First-principles data

We ran r2SCAN+rVV10//rev-vdW-DF2 on solid Ti(C17H29)(C7H7) (C17H29 has SMILES CC(C)(C)c1cc(C(C)(C)C)[c-](C(C)(C)C)c1, C7H7 has SMILES C1=CC=C[CH-]C=C1) (hypothetical molecular crystal isostructural with its zirconium counterpart, space group P21/c, 4 formula units per primitive cell) (remark: the same calculation in rev-vdW-DF2 missed its lab check on differences between like compounds) and found that its electronic sublimation energy (no vibrational corrections) is 130.7 kJ/mol and its enthalpy of sublimation at 298 K, estimated as the static sublimation energy minus 2RT is 125.7 kJ/mol.
When the sublimation Cu3(C4H2F3N2)3(s) → Cu3(C4H2F3N2)3(g) (C4H2F3N2 has SMILES FC(F)(F)c1cc[n-]n1) (molecular crystal, space group P21/c, 8 formula units per primitive cell) is calculated with r2SCAN+rVV10//rev-vdW-DF2 (remark: the same calculation in rev-vdW-DF2 missed its lab check on differences between like compounds), the electronic sublimation energy (no vibrational corrections) is 198.3 kJ/mol and the enthalpy of sublimation at 298 K, estimated as the static sublimation energy minus 2RT is 193.4 kJ/mol.
We ran r2SCAN-D4//rev-vdW-DF2 on the sublimation 2 Zn(C4H7)2(s) → Zn2C16H28(g) (C4H7 has SMILES [CH-]=C(C)C) (chain structure, space group P21, 16 formula units per primitive cell) (remark: the same calculation in rev-vdW-DF2 missed its lab check on differences between like compounds) and found that its electronic sublimation energy (no vibrational corrections) is 156.5 kJ/mol and its enthalpy of sublimation at 298 K, estimated as the static sublimation energy minus 2RT is 151.5 kJ/mol.
When the sublimation Hg2(S2CNEt2)4(s) → Hg2(S2CNEt2)4(g) (molecular crystal, SG P21/c, 2 f.u./primitive cell) is calculated with rev-vdW-DF2 (remark: this method missed its lab check on differences between like compounds; this functional's sublimation energies depend on the pseudopotentials), the electronic sublimation energy (no vibrational corrections) is 259.9 kJ/mol, the enthalpy of sublimation at 298 K, estimated as the static sublimation energy minus 2RT is 254.9 kJ/mol, the intermolecular cohesive energy (molecules fixed in their crystal conformation) is 272.6 kJ/mol and the molecular relaxation energy (gas-phase minimum minus isolated molecule at its crystal geometry) is -12.8 kJ/mol.
We ran PBE0-D4//rev-vdW-DF2 on solid Mn(C4H11NO)(acac)2 (C4H11NO has SMILES CN(C)CCO) (molecular crystal, SG P-1, 2 f.u./primitive cell) (remark: the same calculation in rev-vdW-DF2 missed its lab check on differences between like compounds) and found that its electronic sublimation energy (no vibrational corrections) is 142.5 kJ/mol, its solid-to-gas enthalpy change at 298 K is 138.8 kJ/mol and its D4 dispersion correction to the static sublimation energy is 120.1 kJ/mol.
We ran r2SCAN+rVV10//rev-vdW-DF2 on solid Fe(C14H14O) (C14H14O has SMILES CC(CC([O-])=C1C=CC=C1)c1cc[cH-]c1) (molecular crystal, space group P212121, 4 formula units per primitive cell) (remark: the same calculation in rev-vdW-DF2 missed its lab check on differences between like compounds) and found that its electronic sublimation energy (no vibrational corrections) is 122.6 kJ/mol and its solid-to-gas enthalpy change at 298 K is 116.7 kJ/mol.
We ran PBE0-D4//rev-vdW-DF2 on solid Fe(C10H16NO)(C5H5) (C10H16NO has SMILES CC([c-]1ccc(CO)c1)N(C)C) (crystal type: molecular, space group: P212121, formula units per primitive cell: 4) (remark: the same calculation in rev-vdW-DF2 missed its lab check on differences between like compounds) and found that its electronic sublimation energy (no vibrational corrections) is 123.2 kJ/mol, its enthalpy of sublimation at 298 K, estimated as the static sublimation energy minus 2RT is 118.2 kJ/mol and its D4 dispersion correction to the static sublimation energy is 109.0 kJ/mol.
When solid Os(C5Me5)(C11H11) (C11H11 has SMILES Cc1ccc(C)[c-]2cccc12) (hypothetical molecular crystal isostructural with its ruthenium counterpart, space group P21/c, 4 formula units per primitive cell) is calculated with rev-vdW-DF2 (remark: this method missed its lab check on differences between like compounds; this functional's sublimation energies depend on the pseudopotentials), the electronic sublimation energy (no vibrational corrections) is 122.3 kJ/mol, the enthalpy of sublimation at 298 K, estimated as the static sublimation energy minus 2RT is 117.3 kJ/mol, the intermolecular cohesive energy (molecules fixed in their crystal conformation) is 126.1 kJ/mol and the molecular relaxation energy (gas-phase minimum minus isolated molecule at its crystal geometry) is -3.8 kJ/mol.
We ran r2SCAN-D4//rev-vdW-DF2 on solid Sm(C5H4SiMe3)3 (C5H4SiMe3 has SMILES C[Si](C)(C)c1cc[cH-]c1) (crystalline molecular solid, Pbca phase, Z = 8 per primitive cell) (remark: the same calculation in rev-vdW-DF2 missed its lab check on differences between like compounds) and found that its electronic sublimation energy (no vibrational corrections) is 130.3 kJ/mol, its enthalpy of sublimation at 298 K, estimated as the static sublimation energy minus 2RT is 125.3 kJ/mol and its D4 dispersion correction to the static sublimation energy is 96.7 kJ/mol.
We ran rev-vdW-DF2 on Fe(C11H18NS)(C5H5) as a crystalline solid (molecular crystal, SG P21/c, 4 f.u./primitive cell, disordered structure treated as ordered) (remark: this method missed its lab check on differences between like compounds; this functional's sublimation energies depend on the pseudopotentials) and found that its electronic sublimation energy (no vibrational corrections) is 120.0 kJ/mol, its enthalpy of sublimation at 298 K, estimated as the static sublimation energy minus 2RT is 115.0 kJ/mol, its intermolecular cohesive energy (molecules fixed in their crystal conformation) is 124.3 kJ/mol and its molecular relaxation energy (gas-phase minimum minus isolated molecule at its crystal geometry) is -4.3 kJ/mol.
We ran r2SCAN-D4//rev-vdW-DF2 on the sublimation 1/2 Bi2(Et)4(s) → BiC4H10(g) (molecular crystal, SG P21/c, 2 f.u./primitive cell) (remark: the same calculation in rev-vdW-DF2 missed its lab check on differences between like compounds) and found that its electronic sublimation energy (no vibrational corrections) is 128.0 kJ/mol and its solid-to-gas enthalpy change at 298 K is 123.3 kJ/mol.
We ran r2SCAN-D4//rev-vdW-DF2 on solid Y(C12H24N3)3 (C12H24N3 has SMILES CC(C)N=C([N-]C(C)C)N1CCCCC1) (hypothetical molecular crystal isostructural with its cerium counterpart, space group P-1, 2 formula units per primitive cell) (remark: the same calculation in rev-vdW-DF2 missed its lab check on differences between like compounds) and found that its electronic sublimation energy (no vibrational corrections) is 157.3 kJ/mol, its enthalpy of sublimation at 298 K, estimated as the static sublimation energy minus 2RT is 152.3 kJ/mol and its D4 dispersion correction to the static sublimation energy is 121.0 kJ/mol.
When solid Cu(tmeda)(C6F12O3) (C6F12O3 has SMILES [O-]C(OC([O-])(C(F)(F)F)C(F)(F)F)(C(F)(F)F)C(F)(F)F) (crystal type: molecular, space group: P1, formula units per primitive cell: 2) is calculated with rev-vdW-DF2 (remark: this method missed its lab check on differences between like compounds; this functional's sublimation energies depend on the pseudopotentials), the electronic sublimation energy (no vibrational corrections) is 146.9 kJ/mol, the enthalpy of sublimation at 298 K, estimated as the static sublimation energy minus 2RT is 142.0 kJ/mol, the intermolecular cohesive energy (molecules fixed in their crystal conformation) is 153.3 kJ/mol and the molecular relaxation energy (gas-phase minimum minus isolated molecule at its crystal geometry) is -6.4 kJ/mol.
When solid Os(tmeda)(acac)2 (molecular crystal, space group P-1, 2 formula units per primitive cell, hypothetical packing copied from the Ru analogue) is calculated with r2SCAN+rVV10//rev-vdW-DF2 (remark: the same calculation in rev-vdW-DF2 missed its lab check on differences between like compounds), the electronic sublimation energy (no vibrational corrections) is 142.9 kJ/mol and the enthalpy of sublimation at 298 K, estimated as the static sublimation energy minus 2RT is 137.9 kJ/mol.
When solid Cr(C7H9O2)3 (C7H9O2 has SMILES CC(=O)C1=C([O-])CCC1) (hypothetical molecular crystal isostructural with its aluminum counterpart, space group P21/c, 4 formula units per primitive cell) is calculated with PBE0-D4//rev-vdW-DF2 (remark: the same calculation in rev-vdW-DF2 missed its lab check on differences between like compounds), the electronic sublimation energy (no vibrational corrections) is 168.1 kJ/mol, the enthalpy of sublimation at 298 K, estimated as the static sublimation energy minus 2RT is 163.1 kJ/mol and the D4 dispersion correction to the static sublimation energy is 180.5 kJ/mol.
When the sublimation Zn2(C9H20N3)2(hmds)2(s) → Zn2(C9H20N3)2(hmds)2(g) (C9H20N3 has SMILES CCN(CC)C(=[N-])N(CC)CC) (molecular crystal, SG P-1, 2 f.u./primitive cell) is calculated with PBE0-D4//rev-vdW-DF2 (remark: the same calculation in rev-vdW-DF2 missed its lab check on differences between like compounds), the electronic sublimation energy (no vibrational corrections) is 148.3 kJ/mol, the enthalpy of sublimation at 298 K, estimated as the static sublimation energy minus 2RT is 143.3 kJ/mol and the D4 dispersion correction to the static sublimation energy is 180.5 kJ/mol.
We ran r2SCAN+rVV10//rev-vdW-DF2 on the sublimation Ag3(C5ClF6N2)3(s) → Ag3(C5ClF6N2)3(g) (C5ClF6N2 has SMILES FC(F)(F)c1n[n-]c(C(F)(F)F)c1Cl) (molecular crystal, space group Pbca, 8 formula units per primitive cell, an ordered model of a disordered crystal) (remark: the same calculation in rev-vdW-DF2 missed its lab check on differences between like compounds) and found that its electronic sublimation energy (no vibrational corrections) is 236.1 kJ/mol and its enthalpy of sublimation at 298 K, estimated as the static sublimation energy minus 2RT is 231.1 kJ/mol.
When solid Fe(C9H10BN6)2 (C9H10BN6 has SMILES c1cnn([BH-](n2cccn2)n2cccn2)c1) (molecular crystal, space group P42/ncm, 4 formula units per primitive cell) is calculated with r2SCAN+rVV10//rev-vdW-DF2 (remark: the same calculation in rev-vdW-DF2 missed its lab check on differences between like compounds), the electronic sublimation energy (no vibrational corrections) is 151.9 kJ/mol and the solid-to-gas enthalpy change at 298 K is 148.0 kJ/mol.
When solid Fe2(C4H8S2)(CO)6 (C4H8S2 has SMILES CCC([S-])C[S-]) (molecular crystal, SG P-1, 4 f.u./primitive cell, disordered structure treated as ordered) is calculated with r2SCAN-D4//rev-vdW-DF2 (remark: the same calculation in rev-vdW-DF2 missed its lab check on differences between like compounds), the electronic sublimation energy (no vibrational corrections) is 97.0 kJ/mol, the enthalpy of sublimation at 298 K, estimated as the static sublimation energy minus 2RT is 92.0 kJ/mol and the D4 dispersion correction to the static sublimation energy is 64.5 kJ/mol.